When Sr4Pb4Si3Ge (space group No. 6) is calculated with DFT-HSE06, the density of states within about 0.4 eV of the Fermi level is 0.391 states/eV per atom.

When tellurium substituting for selenium (TeSe) in Th2N2Se (space group No. 164) (1/6 substitution) is calculated with DFT-HSE06 (remark: doubtful: it includes the strain energy of another functional's geometry), the substitution energy is 1.19 eV.

We ran DFT (LDA) on the (010) face of SbAlTe3 (space group No. 11) (slab thickness = 8.1 Å) and found that its electron affinity is 4.34 eV.

When cadmium substituting for indium (CdIn) in SrAu2In (space group No. 166) (1/8 substitution) is calculated with DFT-PBEsol, the substitution energy is 0.14 eV.

When ZrTi3O8 (space group No. 6) is calculated with DFT-PBEsol, the median energy of the optical transitions is 6.218 eV and the energy of mixing from TiO2 and ZrO2 in the Pnma structure is 27.25 meV/atom.

When a neutral missing cobalt atom (VCo) (6-fold site) in HfCoAl (space group No. 157) (27-atom supercell) is calculated with vdW-DF-cx, the density of states within about 0.4 eV of the Fermi level is 0.682 states/eV per atom.

We ran DFT-r2SCAN on the (10-10) face of PdSn (space group No. 194) (slab thickness = 10.6 Å) and found that its surface energy is 0.98 J/m2.

When sulfur substituting for phosphorus (SP) in Ga4NP2As (space group No. 115) (1/8 substitution) is calculated with DFT-r2SCAN, the lattice constant a is 3.750 Å, the lattice constant c is 10.45 Å, the mean distance from the doped site to its 4 nearest neighbours is 2.413 Å and the change in volume per atom is 0.663 %.

When CdPSe2S (space group C2/m) is calculated with r2SCAN+D3(BJ)-ATM, the energy of formation is -0.48 eV/atom.

We ran DFT-PBEsol on Cs2PdSe2 (space group No. 55) and found that its mean electronic relative permittivity is 6.696 and its long-wavelength refractive index (mean over directions) is 2.588.

When Ba3Be3AsP2H3 (space group No. 146) is calculated with revTPSS, the hole mass (harmonic mean over directions) is 1.296 m_e and the energy of mixing from BaBePH and BaBeAsH in the P3m1 structure is -0.065 meV/atom.

We ran DFT-HSE06 on the (100) surface of CaPdPtGe2 (space group P4/nmm) (4.3 Å film) (remark: doubtful: it includes the strain energy of another functional's geometry) and found that its surface energy is 0.98 J/m2.

We ran r2SCAN+rVV10 on lead substituting for silver (PbAg) (10-fold site) in CaAg6Ga4 (space group No. 187) (1/18 substitution) (remark: doubtful: it includes the strain energy of another functional's geometry) and found that its substitution energy is 0.51 eV.

We ran DFT-r2SCAN on the (0001) face of TaSn2 (space group No. 181) (slab thickness = 12.3 Å) and found that its mean distance to the nearest neighbour is 2.826 Å, its distance between the film's outermost nuclei is 10.33 Å and its shortest distance between two atoms is 2.739 Å.

When Rb2ZrBr3Cl3 (space group Fmm2) is calculated with DFT-HSE06, the mean distance from Cl to its nearest neighbour is 2.453 Å.

We ran MACE-MPA-0 (machine-learned potential) on a neutral missing rhodium atom (VRh) (site 2 of 4) in Rh4Cu2B3 (space group No. 38) (36-atom simulation cell, with respect to the elemental phases) and found that its defect formation energy is 2.11 eV.